Within r2SCAN with HSE06 band edges, a Ti₂AlN contact on SiGe(110) (remark: this method failed its lab check) is found to have an n-type SBH of 0.56 eV and a p-type SBH of 0.48 eV. Within r2SCAN+rVV10 with HSE06 band edges, P63/mmc Hf3Al3C5(0001) on R3m BaTiO3(11-20) (remark: this method failed a lab check: a barrier's change between two metals on one substrate) is found to have an n-type SBH of 0.25 eV and a p-type SBH of 3.42 eV. a film of I4/mmm ZrH₂(112) on P2/c InTaO₄(010) was studied in r2SCAN+rVV10 with HSE06 band edges (remark: this method failed a lab check: a barrier's change between two metals on one substrate), where its n-type SBH equals 1.53 eV and its p-type SBH equals 3.83 eV. Within r2SCAN+rVV10 with HSE06 band edges, a film of R3̄m Bi₄Se₃(0001) on P2₁/m ZrS₃(001) (remark: this method failed a lab check: a barrier's change between two metals on one substrate) is found to have an n-type SBH of 0.14 eV and a p-type SBH of 1.83 eV. a Co contact on AlGaSb₂(110) was studied in r2SCAN with HSE06 band edges (remark: this method failed a lab check: a barrier's change between two contacts on one III–V crystal; this method failed a lab check: a barrier's change between two nitrides or other such compounds on Si or Ge), where its n-type SBH equals 0.34 eV and its p-type SBH equals 0.51 eV. Within r2SCAN+rVV10 with HSE06 band edges, a film of P4₁32 Nb₃Al₂C(110) on F4̄3m BN(110) (remark: this method failed a lab check: a barrier's change between two metals on one substrate) is found to have an n-type SBH of 2.85 eV and a p-type SBH of 2.94 eV. Within r2SCAN+rVV10 with HSE06 band edges, P-3m1 PtSe2(0001) on Pn-3m Ag2O(110) (remark: this method failed a lab check: a barrier's change between two metals on one substrate) is found to have an n-type SBH of 0.58 eV and a p-type SBH of 0.45 eV. a film of Fm3̄m TbTe(100) on P6₃/mmc Na₃As(0001) was studied in r2SCAN+rVV10 with HSE06 band edges (remark: this method failed a lab check: a barrier's change between two metals on one substrate; 4f levels left out), where its n-type SBH equals -0.50 eV and its p-type SBH equals 1.22 eV.